Computed values

HISS run on an In dangling bond (backed by two As and one O) near the interface of Al2O3 on In-terminated InAs(001), 0.7 Å into the InAs from interface 2, the lower cation-terminated (001) face of InAs against Al2O3, total charge +1, reaction: In-H → bare In + H in a nearby bond (remark: one path at one site in one model; may include a change elsewhere in the stack; not checked against measurements) finished: energy of the transition state relative to the neutral passivated site alone and a hole at the valence-band edge of InAs = 0.69 eV